A copper-on-yttrium substitution in cubic Y2O3 (charge +1, spin 1/2, on the Y site with 6 O at a mean 2.28 Å, about C1 symmetry, nucleus: O with 1 Cu at 1.91 Å and 3 Y at 2.35 to 2.74 Å, 3.05 Å from the atom with the most spin) was studied in DD-PBE0 on HSE06 geometries, where its isotropic ¹⁷O hyperfine constant A_iso equals -4.45 MHz, its ¹⁷O dipolar hyperfine coupling T (A∥ = a_iso + 2T) equals -4.68 MHz, its nuclear quadrupole coupling constant of ¹⁷O equals -7.80 MHz and its spin density integrated over the atom's Voronoi cell equals 0.028 electrons. Within r2SCAN on HSE06 geometries, a complex of a vacant oxygen site and a niobium-on-hafnium substitution in monoclinic HfO2 (space group P21/c, #14) (charge -3, spin 1, on the O site with 3 Hf at a mean 2.08 Å, about C1 symmetry, nucleus: O with 2 Hf at 1.98 to 2.05 Å and 1 Nb at 2.17 Å, 2.17 Å from the atom with the most spin) (remark: the ground state is unsure; in a test radical the isotropic part was over 25% off the all-electron value) is found to have an isotropic ¹⁷O hyperfine constant A_iso of -0.11 MHz and a ¹⁷O dipolar hyperfine coupling T (A∥ = a_iso + 2T) of 0.83 MHz. Hf on Si's site next to Sn on Si's site in α-quartz SiO2 (space group P3221) (charge +1, spin 1/2, about C1 symmetry, nucleus: O with 1 Si at 1.61 Å and 1 Hf at 1.89 Å, 2.54 Å from the atom with the most spin) was studied in PBEsol on HSE06 geometries, where its isotropic ¹⁷O hyperfine constant A_iso equals -4.24 MHz, its ¹⁷O dipolar hyperfine coupling T (A∥ = a_iso + 2T) equals -12.3 MHz, its nuclear quadrupole coupling constant of ¹⁷O equals -2.28 MHz and its spin density integrated over the atom's Voronoi cell equals 0.075 electrons. A tantalum interstitial defect in alpha-Al2O3 (charge +1, spin 1, about S6 symmetry, nucleus: O with 4 Al at 1.84 to 1.98 Å, 4.29 Å from the atom with the most spin, mean of 6 alike) was studied in DD-PBE0 on HSE06 geometries, where its isotropic ¹⁷O hyperfine constant A_iso equals -0.75 MHz, its ¹⁷O dipolar hyperfine coupling T (A∥ = a_iso + 2T) equals -0.22 MHz and its spin density integrated over the atom's Voronoi cell equals 0.002 electrons. C on O's site next to Ca on Zr's site in monoclinic ZrO2 (space group P21/c) (charge -1, spin 1/2, on the O site with 3 Zr at a mean 2.09 Å, about C1 symmetry, nucleus: O with 1 C at 1.44 Å and 3 Zr at 2.22 to 2.25 Å, 1.44 Å from the atom with the most spin) was studied in hybrid DFT (HSE06), where its isotropic ¹⁷O hyperfine constant A_iso equals -10.0 MHz, its ¹⁷O dipolar hyperfine coupling T (A∥ = a_iso + 2T) equals -12.2 MHz, its nuclear quadrupole coupling constant of ¹⁷O equals -6.79 MHz, its η_Q equals 0.41, its spin density integrated over the atom's Voronoi cell equals 0.075 electrons and its s contribution to the site's PAW-sphere spin magnetisation equals 0.001 electrons. A complex of a magnesium-on-gallium substitution and a hafnium-on-gallium substitution in β-Ga2O3 (space group C2/m, #12) (charge +1, spin 1/2, on the Ga site with 6 O at a mean 2.00 Å and the Ga site with 6 O at a mean 2.00 Å, about C1 symmetry, nucleus: O with 3 Ga at 1.84 to 1.96 Å, 3.03 Å from the atom with the most spin) was studied in PBEsol on HSE06 geometries, where its isotropic ¹⁷O hyperfine constant A_iso equals -4.59 MHz, its ¹⁷O dipolar hyperfine coupling T (A∥ = a_iso + 2T) equals -9.01 MHz, its nuclear quadrupole coupling constant of ¹⁷O equals 4.00 MHz and its spin density integrated over the atom's Voronoi cell equals 0.057 electrons. Within DD-PBE0 on HSE06 geometries, a complex of a titanium-on-magnesium substitution and a scandium-on-magnesium substitution in periclase (MgO) (charge +1, spin 1, about C2v symmetry, nucleus: O with 5 Mg at 2.10 to 2.13 Å and 1 Ti at 2.13 Å, 2.13 Å from the atom with the most spin, mean of 2 alike) is found to have an isotropic ¹⁷O hyperfine constant A_iso of 0.36 MHz, a ¹⁷O dipolar hyperfine coupling T (A∥ = a_iso + 2T) of -1.84 MHz, a nuclear quadrupole coupling constant of ¹⁷O of 0.59 MHz and a spin density integrated over the atom's Voronoi cell of 0.032 electrons. Within hybrid DFT (HSE06), N on O's site next to N on O's site in HfSiO4 (space group I41/amd) (charge -1, spin 1/2, about C1 symmetry, nucleus: O with 1 Si at 1.63 Å and 2 Hf at 2.12 to 2.25 Å, 2.81 Å from the atom with the most spin) (remark: this charge is never the stable one) is found to have an isotropic ¹⁷O hyperfine constant A_iso of -3.52 MHz, a ¹⁷O dipolar hyperfine coupling T (A∥ = a_iso + 2T) of -2.80 MHz, a spin density integrated over the atom's Voronoi cell of 0.014 electrons, a s contribution to the site's PAW-sphere spin magnetisation of 0.001 electrons and a local p-channel spin population (PAW-sphere projection) of 0.012 electrons.